1. Zn5S4Se (R3m, No. 160): SevenNet-l3i5+D3(BJ) (machine-learned potential) second-order elastic constant C44 23.58 GPa, Poisson's ratio (Voigt–Reuss–Hill average) 0.335
2. MgZnSe2 (P6_3mc, No. 186): SevenNet-l3i5 (machine-learned potential) second-order elastic constant C44 14.32 GPa, Poisson's ratio (Voigt–Reuss–Hill average) 0.342, longitudinal sound velocity vl (polycrystalline) 4.183 km s⁻¹, transverse acoustic velocity vT in polycrystalline form 2.048 km s⁻¹, Debye temperature ΘD from the average sound velocity 233.0 K
3. TiAlGa2O6 (R3, No. 146): MACE-MPA-0 (machine-learned potential) second-order elastic constant C44 67.77 GPa, ω_max(Γ) of the simulation cell 617.9 1/cm, mixing energy relative to TiAl3O6 and TiGa3O6 in the R3 structure 6.695 meV atom⁻¹
4. delafossite AuAlO2 (R-3m, No. 166): MACE-MPA-0 (machine-learned potential) second-order elastic constant C44 43.30 GPa
5. RhCuAl4 (I422, No. 97): PET-MAD-S 1.6 (machine-learned potential) second-order elastic constant C44 20.72 GPa
6. AuYSe2 (P3m1, No. 156): DFT-PBE (remark: doubtful) second-order elastic constant C44 14.51 GPa, Poisson's ratio (Voigt–Reuss–Hill average) 0.358, longitudinal sound velocity vl (polycrystalline) 2.591 km s⁻¹, transverse acoustic velocity vT in polycrystalline form 1.219 km s⁻¹, Debye temperature ΘD from the average sound velocity 134.7 K
7. lithium indium ditelluride (LiInTe2) (P3m1, No. 156): PET-OMat-S+D3(BJ) (machine-learned potential) second-order elastic constant C44 7.22 GPa, Poisson's ratio (Voigt–Reuss–Hill average) 0.337, longitudinal sound velocity vl (polycrystalline) 2.787 km s⁻¹, transverse acoustic velocity vT in polycrystalline form 1.383 km s⁻¹, Debye temperature ΘD from the average sound velocity 145.9 K
8. CdZn4S4Se (R3m): PET-OMAD-S (machine-learned potential) second-order elastic constant C44 24.45 GPa
9. MgZnSi2O6 (R3, No. 146): rigid-ion Morse (force field) second-order elastic constant C44 63.71 GPa, ω_max(Γ) of the simulation cell 920.5 1/cm, Poisson's ratio (Voigt–Reuss–Hill average) 0.322, longitudinal sound velocity vl (polycrystalline) 8.249 km s⁻¹, transverse acoustic velocity vT in polycrystalline form 4.229 km s⁻¹, Debye temperature ΘD from the average sound velocity 673.9 K
10. InAlSb2 (P-4m2, No. 115): DFT (LDA) second-order elastic constant C44 34.43 GPa, Poisson's ratio (Voigt–Reuss–Hill average) 0.277, longitudinal sound velocity vl (polycrystalline) 4.114 km s⁻¹, transverse acoustic velocity vT in polycrystalline form 2.283 km s⁻¹, Debye temperature ΘD from the average sound velocity 241.3 K
11. Co3NiPd4 (R-3m, No. 166): SevenNet-0 (machine-learned potential) second-order elastic constant C44 52.81 GPa, ω_max(Γ) of the simulation cell 238.2 1/cm, mixing energy relative to CoPd and NiPd in the R-3m structure 8.917 meV atom⁻¹, Poisson's ratio (Voigt–Reuss–Hill average) 0.343, longitudinal sound velocity vl (polycrystalline) 4.865 km s⁻¹, transverse acoustic velocity vT in polycrystalline form 2.380 km s⁻¹
12. Sn2GeSi (R3m, No. 160): DFT-PBE second-order elastic constant C44 28.59 GPa, Poisson's ratio (Voigt–Reuss–Hill average) 0.234, HV (empirical estimate) 4.850 GPa, longitudinal sound velocity vl (polycrystalline) 4.367 km s⁻¹, transverse acoustic velocity vT in polycrystalline form 2.573 km s⁻¹, Debye temperature ΘD from the average sound velocity 276.5 K
13. Y3LuHf8Zr4 (P-6m2, No. 187): MACE-MPA-0 (machine-learned potential) second-order elastic constant C44 38.27 GPa, ω_max(Γ) of the simulation cell 145.0 1/cm, mixing energy relative to LuHf2Zr and YHf2Zr in the P-6m2 structure 0.785 meV atom⁻¹, Poisson's ratio (Voigt–Reuss–Hill average) 0.291, longitudinal sound velocity vl (polycrystalline) 3.725 km s⁻¹, transverse acoustic velocity vT in polycrystalline form 2.021 km s⁻¹
14. Ge3C (P3m1, No. 156): PET-OMAD-S (machine-learned potential) second-order elastic constant C44 41.12 GPa
15. WTe2MoO12 (P4/mmm, No. 123): MACE-MPA-0 (machine-learned potential) second-order elastic constant C44 66.21 GPa, ω_max(Γ) of the simulation cell 874.3 1/cm, Poisson's ratio (Voigt–Reuss–Hill average) 0.236, longitudinal sound velocity vl (polycrystalline) 7.732 km s⁻¹, transverse acoustic velocity vT in polycrystalline form 4.546 km s⁻¹, Debye temperature ΘD from the average sound velocity 621.1 K
16. HgZnSSe (P3m1): r2SCAN+rVV10 second-order elastic constant C44 15.75 GPa, Poisson's ratio (Voigt–Reuss–Hill average) 0.362, longitudinal sound velocity vl (polycrystalline) 3.711 km s⁻¹, transverse acoustic velocity vT in polycrystalline form 1.728 km s⁻¹, Debye temperature ΘD from the average sound velocity 201.0 K